Calculated properties

| Formula | Space group | Case | expt. | Method | Remark | Result |
|---|---|---|---|---|---|---|
| Li6UO6 | R-3m | - | - | DFT-PBEsol | - | mean electronic relative permittivity 3.211; long-wavelength refractive index (mean over directions) 1.792; birefringence (extraordinary less ordinary index) -0.067; lowest optical phonon at the zone centre (negative if imaginary) 37.79 cm⁻¹ |
| KLiZnTe2 (potassium lithium zinc telluride) | I-4m2 | - | - | EV93 | - | mean electronic relative permittivity 5.708; long-wavelength refractive index (mean over directions) 2.389 |
| TlNbF8 (thallium niobium fluoride) | Amm2 | - | - | N12 | - | mean electronic relative permittivity 2.866; long-wavelength refractive index (mean over directions) 1.693 |
| Sc2CuAgO4 (scandium copper silver oxide) | P-6m2 | - | - | EV93 | - | mean electronic relative permittivity 5.639; long-wavelength refractive index (mean over directions) 2.375; birefringence (extraordinary less ordinary index) -0.118 |
| GaTlSSe | P3m1 | - | - | AK13 | doubtful | mean electronic relative permittivity 7.525; long-wavelength refractive index (mean over directions) 2.743 |
| Zr3Pt2NiSi3 | P3m1 | - | - | DFT-PBEsol | doubtful | mean electronic relative permittivity 17.74; long-wavelength refractive index (mean over directions) 4.212 |
| Ga2BaSe2Te2 | Cccm | - | - | DFT-PBEsol | doubtful | mean electronic relative permittivity 7.708; long-wavelength refractive index (mean over directions) 2.776 |
| ordered Sc0.6In0.4N | Immm | biaxially strained by -1.5% in the (100) plane | - | DFT-PBEsol | doubtful | mean electronic relative permittivity 9.748; long-wavelength refractive index (mean over directions) 3.122 |
| AuLa2LiO2Se2 | P-4m2 | - | - | DFT-PBEsol | doubtful | mean electronic relative permittivity 7.998; long-wavelength refractive index (mean over directions) 2.828 |
| BaB2O4 | R3c | +2% uniaxial strain along [0001] | unstrained BaB2O4 (R3c): refractive index = 1.67 (single crystal); unstrained BaB2O4 (β, R3c): size of the birefringence = 0.11 (single crystal, approximate) | r2SCAN+D3(BJ) | - | mean electronic relative permittivity 2.665; long-wavelength refractive index (mean over directions) 1.632; birefringence (extraordinary less ordinary index) -0.118 |
| Sr4Bi2S (strontium bismuth sulfide) | I4/mmm | - | - | DFT-r2SCAN | doubtful | mean electronic relative permittivity 8.905; long-wavelength refractive index (mean over directions) 2.984 |
| TlBr2I | P63/mmc | - | - | DFT-PBEsol | - | mean electronic relative permittivity 3.990; long-wavelength refractive index (mean over directions) 1.998 |
| KHgTe (potassium mercury telluride) | C2/m | - | - | DFT-PBEsol | doubtful | mean electronic relative permittivity 9.333; long-wavelength refractive index (mean over directions) 3.055 |
| KHg2PSe4 | I222 | - | - | DFT-PBEsol | doubtful | mean electronic relative permittivity 16.22; long-wavelength refractive index (mean over directions) 4.027 |
| Al4In2As5P | P3m1 | - | - | SOGGA | doubtful | mean electronic relative permittivity 10.69; long-wavelength refractive index (mean over directions) 3.269 |
| ScInAl2N4 | P3m1 | - | - | DFT (LDA) | - | mean electronic relative permittivity 5.918; long-wavelength refractive index (mean over directions) 2.433 |
| CaZn2O3 (calcium zinc oxide) | P3m1 | - | - | DFT-PBEsol | doubtful | mean electronic relative permittivity 4.572; long-wavelength refractive index (mean over directions) 2.138 |
| SiO2 | I41/amd | - | SiO2 (amorphous): electronic permittivity = 2.13 (293 K, square of refractive index), refractive index = 1.46 (infrared); SiO2 (quartz, P3121): size of the birefringence = 0.009 (amethyst quartz) | r2SCAN+D3(BJ) | - | mean electronic relative permittivity 1.819; long-wavelength refractive index (mean over directions) 1.349; birefringence (extraordinary less ordinary index) -0.002 |
| CFN | Imm2 | - | - | EV93 | - | mean electronic relative permittivity 1.867; long-wavelength refractive index (mean over directions) 1.366 |
| Au3TaS3Te | R3m | - | - | DFT-PBEsol | doubtful | mean electronic relative permittivity 8.220; long-wavelength refractive index (mean over directions) 2.867 |
| CdAgSbS4 | I-4 | - | - | DFT-PBEsol | doubtful | mean electronic relative permittivity 7.011; long-wavelength refractive index (mean over directions) 2.648 |
| SrTiV2O8 | C2/m | - | - | AK13 | - | mean electronic relative permittivity 4.073; long-wavelength refractive index (mean over directions) 2.018 |
| monoclinic KO3Cl | - | - | refractive index = 1.409 (monoclinic, at 589 nm, lower of two listed indices) | DFT-PBEsol | - | mean electronic relative permittivity 2.313; long-wavelength refractive index (mean over directions) 1.521 |
| alpha-Li3N | - | biaxially strained by +1% in the (0001) plane | unstrained Li3N (P6/mmm): refractive index = 2.12 (at 589 nm) | DFT-PBEsol | doubtful | mean electronic relative permittivity 5.944; long-wavelength refractive index (mean over directions) 2.438 |